DFT results

compound & space group & theory & density of states effective mass for electrons [m_0] & effective density of states at the conduction band edge at 300 K [cm⁻³] & ΔE to next CB [eV] & mh* [m_0] & hole DOS mass mdh [m_0] & Nv at 300 K [cm⁻³] \\
\hline
Ta2Se9 & P-1 & r²SCAN+rVV10 & 3.0 & 1.3e+20 & 0.00 & 2.8 & 3.4 & 1.6e+20 \\
Li2ZnC2O6 & R-3 & DFT-r2SCAN & 0.82 & 1.8e+19 & 1.55 & 3.0 & 11 & 9.4e+20 \\
C14H15N3S & P-1 & r²SCAN+rVV10 & 2.1 & 7.5e+19 & 0.25 & 9.4 & 11 & 9.2e+20 \\
Zn2Ti3O8 (zinc titanium oxide) & P4332 & DFT-r2SCAN & 0.94 & 2.3e+19 & 0.42 & 3.5 & 7.6 & 5.3e+20 \\